{"formula": "NbMoSe5", "sg": "P21/m", "xc": "r²SCAN+rVV10", "formation energy per atom [eV/atom]": -0.72}
{"formula": "Mo4Cr3WMn4In4", "sg": "P-43m, #215", "xc": "TM", "remark": "doubtful: it includes the strain energy of another functional's geometry", "formation energy per atom [eV/atom]": 0.30}
{"formula": "NbAg2", "sg": "Immm, #71", "xc": "MS-PBEl", "formation energy per atom [eV/atom]": 0.24}
{"formula": "W2MoAl7Co", "sg": "Cm, #8", "xc": "HSE", "formation energy per atom [eV/atom]": -0.12}
{"formula": "FrKNaSb", "sg": "P-3m1", "xc": "r²SCAN", "formation energy per atom [eV/atom]": -0.54}
{"formula": "Sc2OIBr", "sg": "C2/m, #12", "xc": "rev-vdW-DF2", "formation energy per atom [eV/atom]": -2.21}
{"formula": "NbFeGa5", "sg": "P4/mmm, #123", "xc": "SOGGA", "formation energy per atom [eV/atom]": -0.27}
{"formula": "Ba2Mg2As2O", "sg": "I4/mmm", "xc": "HSE", "remark": "doubtful: it includes the strain energy of another functional's geometry", "formation energy per atom [eV/atom]": -1.56}
{"formula": "C48H20Cl4", "sg": "P-1", "xc": "optB86b-vdW", "remark": "doubtful: it includes the strain energy of another functional's geometry", "formation energy per atom [eV/atom]": 0.01}
{"formula": "Cu2InBS4", "sg": "I-4, #82", "xc": "r²SCAN+D3(BJ)", "remark": "doubtful: it includes the strain energy of another functional's geometry", "formation energy per atom [eV/atom]": -0.58}
{"formula": "MgPt2Ga", "sg": "Fm-3m", "xc": "RPA@r²SCAN", "formation energy per atom [eV/atom]": -0.73}
{"formula": "W5Mo3", "sg": "P4/mmm, #123", "xc": "HSE", "formation energy per atom [eV/atom]": 0.00}